Compound & Symmetry & Functional & Calculated smallest valence-to-conduction band gap at the same k-point [eV] \\
\hline
cubic ordered CdTe0.75Se0.25 & P-43m & PBE+D3(BJ) & 0.585 \\